r2SCAN meta-GGA run on NpGeSi (No. 9) finished: total magnetic moment per atom = 0.00 μ_B/atom
HSE06 hybrid DFT run on La₂MgPtO₆ (No. 14) finished: calculated VBM–CBM gap = 3.90 eV
r2SCAN meta-GGA run on EuAgAs (No. 194) finished: modulus of elasticity in shear = 35 GPa, Young's modulus = 87 GPa
r2SCAN meta-GGA run on caesium thorate (Cs₂ThO₃) (No. 12) finished: heat of formation = -2.69 eV/atom
DFT (PBE) run on NiAs-type PtSn (No. 194) finished: total magnetic moment per atom = 0.00 μ_B/atom
HSE06 hybrid DFT run on Hg₂RhTaO₆ (No. 148) finished: calculated VBM–CBM gap = 1.82 eV
r2SCAN meta-GGA run on LiBaF3 (Pm-3m) finished: density = 5.29 g cm⁻³, cohesive energy = 5.05 eV/atom; vs measured: density 5.2 g/cm³
r²SCAN+U run on KY₂NiO₅ (No. 71) finished: heat of formation = -2.74 eV/atom
r2SCAN meta-GGA run on Mg2H(BH4)3 (C2) finished: density = 0.58 g cm⁻³, energy relative to competing phases = 11 meV per atom, cohesive energy = 3.15 eV/atom
r²SCAN+rVV10 run on Cu2InS3 (Cc) finished: calculated VBM–CBM gap = 0.00 eV
HSE06 hybrid DFT run on GeTe (Pnma) finished: calculated VBM–CBM gap = 0.64 eV; vs measured: GeTe (R3m): optical gap 0.5 eV
r2SCAN meta-GGA run on manganese(II) metavanadate (MnV₂O₆) (No. 136) finished: total magnetic moment per atom = 0.56 μ_B/atom